| compound | space group | functional | remark | magnetic moment [μ_B/atom] |
|---|---|---|---|---|
| orthorhombic CuGaMn | Imma | r2SCAN | - | 0.00 |
| monoclinic Al7Co2Fe2 | C2/m | r2SCAN | - | 0.46 |
| hexagonal Ni7Ta | P-6m2 | r2SCAN | - | 0.00 |
| orthorhombic Hf5Sb3 | Pnma | r2SCAN+rVV10 | - | 0.00 |
| orthorhombic CdHg2S3 | Cmc2_1 | r2SCAN+rVV10 | - | 0.00 |
| Hg15Cd16CoO16Se16 | P1 | r2SCAN | the magnetic order is undecided | 0.05 |
| LiAg7Hf4(PO4)8 | P1 | r2SCANh | - | 0.00 |
| monoclinic CuMg17O27Zn9 | Cm | r2SCAN | the magnetic order is undecided | 0.02 |
| Sm2InTe | R-3m | r2SCAN+rVV10 | 4f moments left out | 0.00 |
| orthorhombic Cu16Mo7O32W | I222 | r2SCANh | - | 0.00 |
| KAgZrS3 | P21/m | r2SCAN | - | 0.00 |
| tetragonal Cs2MgSnTe4 | I-42m | r2SCAN+rVV10 | - | 0.00 |
| BiIn3S2 | I4/mmm | r2SCAN+rVV10 | - | 0.00 |
| Cu2MoBr6 | R-3 | r2SCAN+rVV10 | - | 0.22 |
| Ca2ZnSi2O7 | P-421m | r2SCAN | - | 0.00 |
| tetragonal Co3Ni4 | I4/mmm | r2SCAN | - | 1.19 |
| Mo8Ga41 | R-3 | revTPSS | - | 0.00 |
| Sr5Bi2O2 | Ima2 | r2SCAN | - | 0.00 |
| n = 3 Ruddlesden-Popper Ca4O10Ti3 | - | r2SCAN | - | 0.00 |
| hexagonal Hf2Pb | P6_3/mmc | r2SCAN | - | 0.00 |
| Li8Pb3 | R-3m | r2SCAN | - | 0.00 |
| Sr2TiO4 | Pbam | r2SCAN | - | 0.00 |
| chalcopyrite As2MgSn | I-42d | vdW-DF3-opt2 | - | 0.00 |
| cubic MgN4Ti3 | Pm-3m | r2SCAN+rVV10 | - | 0.00 |